{"compound": "initially clean TiN(100) with 16.8 O atoms added per nm²", "system": "recoil ejection of O from the surface, one trajectory with 10.56 eV imparted along the outward normal to O lying 3.24 Å below the uppermost atom and held to the surface by 2 O-Ti bonds, 0.71 nm² surface cell at 0 K", "method": "r2SCAN molecular dynamics", "force on oxygen directed back towards the surface at 4.87 fs [eV/Å]": 4.43, "force on oxygen directed back towards the surface at 10.35 fs [eV/Å]": 5.61, "force on oxygen directed back towards the surface at 15.91 fs [eV/Å]": 4.18, "force on oxygen directed back towards the surface at 24.33 fs [eV/Å]": 2.34, "force on oxygen directed back towards the surface at 34.95 fs [eV/Å]": 1.14, "force on oxygen directed back towards the surface at 47.65 fs [eV/Å]": 0.50}
{"compound": "fluorinated monoclinic ZrO2(001) surface with 7.5 bridging fluorine atoms per square nanometre", "system": "recoil ejection of O from the surface, one trajectory with 12.27 eV imparted along the outward normal to O lying 1.75 Å below the uppermost atom and held to the surface by 3 O-Zr bonds, 1.07 nm² surface cell at 0 K", "method": "r2SCAN molecular dynamics", "force on oxygen directed back towards the surface at 43.21 fs [eV/Å]": 1.68, "force on oxygen directed back towards the surface at 55.35 fs [eV/Å]": 0.98, "force on oxygen directed back towards the surface at 67.43 fs [eV/Å]": 0.61, "force on oxygen directed back towards the surface at 84.11 fs [eV/Å]": 0.34}